the Boltzmann equation for a metal (r2SCAN, scaled by Ziman's formula, with PBEsol's spin-orbit correction) gives Zr4Mo3Re3Tc2 (Amm2) a phonon-limited resistivity at 77 K by Ziman's formula in r2SCAN, with any correction for spin-orbit coupling of 16.94 μΩ cm.
the Boltzmann equation for a metal (r2SCAN, scaled by Ziman's formula, with PBEsol's spin-orbit correction) predicts that B1 Be1 Hf3 N2 (R3m, #160) (spin-orbit: if heavy) has a phonon-limited resistivity at 77 K by Ziman's formula in r2SCAN, with any correction for spin-orbit coupling of 1.28 μΩ cm.
the Boltzmann equation for a metal (r2SCAN, scaled by Ziman's formula, with PBEsol's spin-orbit correction) predicts that ScGeSb (P4/nmm) (spin-orbit: if heavy) has a phonon-limited resistivity at 77 K by Ziman's formula in r2SCAN, with any correction for spin-orbit coupling of 6.51 μΩ cm.
the Boltzmann equation for a metal (r2SCAN, scaled by Ziman's formula, with PBEsol's spin-orbit correction) gives Al1 Ge1 Pt1 (F-43m, #216) (spin-orbit: if heavy) a phonon-limited resistivity at 77 K by Ziman's formula in r2SCAN, with any correction for spin-orbit coupling of 2.30 μΩ cm.
the Boltzmann equation for a metal (r2SCAN, scaled by Ziman's formula, with PBEsol's spin-orbit correction) gives Ge1 Li3 Pt4 (Im-3m, #229) (spin-orbit: if heavy) a phonon-limited resistivity at 77 K by Ziman's formula in r2SCAN, with any correction for spin-orbit coupling of 1.18 μΩ cm.
the Boltzmann equation for a metal (r2SCAN, scaled by Ziman's formula, with PBEsol's spin-orbit correction) predicts that Os3 Ru1 Ti4 (P4/mmm, #123) has a phonon-limited resistivity at 77 K by Ziman's formula in r2SCAN, with any correction for spin-orbit coupling of 0.67 μΩ cm.
the Boltzmann equation for a metal (r2SCAN, scaled by Ziman's formula, with PBEsol's spin-orbit correction) gives Pt1 Te1 (P-3m1, #164) (spin-orbit: if heavy) a phonon-limited resistivity at 77 K by Ziman's formula in r2SCAN, with any correction for spin-orbit coupling of 5.98 μΩ cm.
the Boltzmann equation for a metal (r2SCAN, scaled by Ziman's formula, with PBEsol's spin-orbit correction) gives As1 Hf2 Se2 (R-3m, #166) (spin-orbit: if heavy) a phonon-limited resistivity at 77 K by Ziman's formula in r2SCAN, with any correction for spin-orbit coupling of 14.01 μΩ cm.